ZrTi$_{3}$Pt$_{4}$Si$_{4}$ in Pm, monoclinic, neutral Ti vacancy (site 2 of 3), 24-atom cell; rMS-RPBEl; DOS near E$_{F}$ (about ±0.4 eV): 0.515 states/eV per atom
TaB in Fm-3m; WC; DOS near E$_{F}$ (about ±0.4 eV): 0.205 states/eV per atom
CdGeN$_{2}$, (010)-oriented film, about 14 Å thick (on the ordered crystal's own axes), with Hg for the outermost Cd; GGA-PBEsol; calculated minimum direct band gap: 1.144 eV
YIrZn (1 0 0) surface in Cmcm, orthorhombic, 8.3 Å film; HSE06 hybrid DFT; calculated bandgap: 0.00 eV
SrNiZnGe$_{2}$ in F222, orthorhombic; DFT-LDA; average volume per atom: 17.6 Å³/atom
Mn$_{3}$Pt (1 1 1) surface in Pm-3m, cubic, 6.2 Å film; mBEEF (remark: doubtful); electron work function: 4.65 eV
Sc6PtSe5 in C2/m; r2SCAN meta-GGA; DOS near E$_{F}$ (about ±0.4 eV): 0.440 states/eV per atom
ordered Sn$_{1.5}$Si$_{1.5}$N$_{4}$ in C2, monoclinic, neutral Sn vacancy (site 2 of 2), 28-atom cell, from the pure elements; GGA-PBEsol; formation energy E$_{f}$: 7.85 eV
MoRu$_{3}$Si$_{2}$ in P4/mmm, tetragonal, Co on the Ru site (13-fold site), 1 in 12; HSE12s; DOS near E$_{F}$ (about ±0.4 eV): 0.261 states/eV per atom
W$_{2}$S$_{2}$SeTe in P3m1, trigonal, Sb on the Te site (site 1 of 2), 1 in 8; r2SCAN+rVV10; unit-cell parameter a: 3.270 Å; lattice parameter c: 26.38 Å; mean dopant-site bond length (CN = 3): 2.764 Å; atomic volume change ΔΩ/Ω$_{0}$: -0.466 %
NaSr$_{2}$LaS$_{4}$ in P2/m, monoclinic, neutral antisite La on the Sr sublattice (site 2 of 2), 32-atom cell, from the pure elements; r2SCAN+rVV10; formation energy E$_{f}$: -0.07 eV
Nb$_{4}$VSi$_{3}$ in C2/c, monoclinic, neutral Si vacancy (next to 8 Nb and 2 V), 32-atom cell, from the pure elements; r2SCAN meta-GGA; formation energy E$_{f}$: 4.28 eV
InAlAsSb in P3m1, trigonal, neutral antisite In on the As sublattice (next to 1 Al and 3 In), 32-atom cell; HSE06 hybrid DFT; calculated energy gap between occupied and unoccupied states: 0.000 eV
BaMgS$_{2}$ (1 0 0) surface in Pnma, orthorhombic, 3.6 Å film; EV93; ionisation energy: 4.39 eV
Ni$_{2}$Al$_{2}$Se$_{5}$ in P-3m1, trigonal, 2D form, 1 layer; HSE06 hybrid DFT (remark: not the ground state; doubtful: it includes the strain energy of another functional's geometry); enthalpy of formation: -0.59 eV/atom
La2RuIr3 in P63/mmc, (10-10) surface, 14.1 Å film; optPBE-vdW; DOS near E$_{F}$ (about ±0.2 eV): 0.904 states/eV per atom